Task: estimate the a model fitted to full electron-phonon transport (PBEsol, on bands fitted to HSE06's, with spin-orbit coupling) result for CdCu2S2SiTe2 [C2].
Answer: n-type PF_max 9.7 μW/(cm K²)

Q: What does a model fitted to full electron-phonon transport (PBEsol, on bands fitted to HSE06's, with spin-orbit coupling) give for Cu2S2SiTe2Zn [C2]?
A: The n-type PF_max is 10 μW/(cm K²).